Task: estimate the mBEEF result for YRuSn3 [I4mm, No. 107].
Answer: formation energy -0.40 eV per atom

Task: estimate the r2SCAN result for a neutral O vacancy (site 1 of 3) in ZnO [R3m] (24-atom cell, O-rich).
Answer: formation energy 4.22 eV

Task: estimate the rev-vdW-DF2 result for a neutral Nb-site vacancy in Ta2NbRu [Fm-3m, No. 225] (32-atom cell).
Answer: density of states within about 0.4 eV of the Fermi level 0.676 states/eV per atom

Task: estimate the HISS result for MgLa2Zn(1 1 0) [P4/mmm, No. 123] (10.7 Å film).
Answer: theoretical band gap 0.00 eV

Q: What does HSE06 give for VW7 [P4/mmm, No. 123]?
A: The density of states within about 0.4 eV of the Fermi level is 0.303 states/eV per atom.

Q: What does PBEsol give for Cl substituting for Se (site 1 of 2) in Li2BaSiSSe3 [Cm] (1 in 12)?
A: The substitution energy is 0.53 eV.

Task: estimate the PBEsol result for Sc4In2O(0 0 1) [I4/mmm, No. 139] (22.6 Å film).
Answer: density of states within about 0.2 eV of the Fermi level 0.511 states/eV per atom

Q: What does PBEsol give for TiV2Co9 [P4/mmm, No. 123]?
A: The lattice constant a is 3.485 Å and the lattice constant c is 10.46 Å.

Q: What does PBEsol give for a Hf-for-Nb substitution (site 1 of 3) in Ta5Nb3C2N2 [P3m1, No. 156] (1 in 12)?
A: The density of states within about 0.4 eV of the Fermi level is 0.361 states/eV per atom.

Task: estimate the PBEsol+DMFT result for Zr substituting for Y (6-fold site) in YCo3Ga2 [P6/mmm] (1 in 6).
Answer: largest lasting moment of a d shell in the paramagnet 0.791 μB and largest instantaneous moment of a d shell 1.589 μB

Task: estimate the r2SCAN+SOC result for a neutral Se-site vacancy (site 1 of 5) in Cd8S3Se5 [P3m1, No. 156] (48-atom cell, from the pure elements) (remark: doubtful: it includes the strain energy of another functional's geometry).
Answer: formation energy 3.17 eV

Task: estimate the PBEsol result for a neutral Ge-on-Sn antisite defect in SnGe6 [R-3m, No. 166] (42-atom cell, Ge-rich).
Answer: formation energy 0.00 eV